| Formula | Symmetry | Case | Method | Remark | Result |
|---|---|---|---|---|---|
| AgAuPdSn(110) | F-43m | d<sub>slab</sub> = 4.6 Å | DFT (r2SCAN) | doubtful | density of states within about 0.2 eV of the Fermi energy 0.425 states/eV per atom |
| CaGeTe<sub>2</sub> | R-3m | substitutional arsenic on the tellurium site, 1/14 substitution | DFT (PBEsol) | - | ΔE<sub>sub</sub> 1.3 eV |
| Ir2CuZn5 | I4/mmm | neutral Ir-on-Cu antisite, 32-atom cell, from the pure elements | hybrid DFT (HSE06) | doubtful: it includes the strain energy of another functional's geometry | formation energy E<sub>f</sub> -0.1 eV |
| Sr<sub>2</sub>Cu<sub>6</sub>As<sub>5</sub>(101) | I4/mmm | d<sub>slab</sub> = 12.4 Å | TASK | doubtful: the cells may differ in a second way, such as a distortion that only some of them made, so their differences needn't come from the stated change | density of states within about 0.2 eV of the Fermi energy 0.307 states/eV per atom |